crystal & symmetry & system & method & remark & average electron effective mass [m₀] & expt. \\
\hline
C$_{16}$F$_8$I$_2$ & No. 14 & at 8 GPa & PBEsol+D3 & - & 2.24 & - \\
ZnSiPAs & No. 9 & - & HSE06 & - & 0.33 & - \\
KCdCO3H & P-6m2 & - & LDA & - & 0.33 & - \\
GaAlN2 & C2/m & - & r2SCAN & - & 0.33 & - \\
zirconium disulfide & No. 186 & -1% (0001) biaxial strain & SCAN+rVV10 & doubtful: the result may have an error that comes from the set-up or the analysis & 0.73 & - \\
C28H10F8Te4 & P21/c & - & r2SCAN+D3(BJ)+SOC & - & 3.03 & - \\
Al7As4Sb3 & R3 & - & PBEsol & - & 0.32 & - \\
PbH$_3$BCl$_5$NSi & No. 11 & - & r2SCAN+D3(BJ) & - & 1.11 & - \\
C$_{30}$H$_{12}$O$_4$ & No. 2 & - & rVV10 & doubtful & 3.04 & - \\
Ag$_2$ScAlO$_4$ & No. 166 & - & LDA+U & - & 0.50 & - \\
cinnabar (mercury sulfide) & No. 154 & at 1 GPa & PBEsol+D3(BJ) & - & 0.72 & HgS (β, F-43m) at ambient pressure: electron mass 0.028 m_e \\
C$_{10}$H$_8$I$_2$N$_2$Pt & No. 15 & at 6 GPa & HSE06+D3(BJ) & doubtful & 2.32 & - \\
Ga2B2N3As & Imm2 & - & HLE16 & - & 0.64 & - \\
Sr$_5$PbSe$_6$ & No. 162 & - & r2SCAN & - & 1.13 & - \\
bismuth niobate & No. 36 & +1% uniaxial strain parallel to [100] & PBEsol & - & 0.76 & - \\
MgTa2O6 & P42/mnm & +1.5% uniaxial strain along [110] & PBEsol & - & 1.49 & - \\
C$_7$H$_{11}$NO$_4$ & No. 4 & at 1 GPa & r2SCAN+D3(BJ) & doubtful & 3.70 & - \\
Al$_4$PAs$_3$ & No. 38 & at the lattice parameters of Ga$_4$PAs$_3$ & PBEsol & - & 0.30 & - \\
C$_8$H$_{16}$N$_2$O$_8$S$_2$ & No. 2 & at 1.5 GPa & r2SCAN+D3(BJ) & doubtful & 3.88 & - \\
B4 magnesium selenide & - & -2.25% uniaxial strain parallel to [11$\bar{2}$0] & HSE06 & - & 0.21 & - \\
Ga$_3$Al$_2$P$_3$As$_2$ & No. 160 & - & PBEsol & doubtful & 0.37 & - \\
Na5AuCl4 & C2/m & - & revTPSS & doubtful & 0.55 & - \\
CdGeCl$_6$ & No. 148 & at the lattice parameters of CdSnCl$_6$ & mBEEF & - & 0.59 & - \\
yttrium lutetium aluminum oxide YLuAl₂O₆ & P-3m1 & - & HLE16 & - & 0.48 & - \\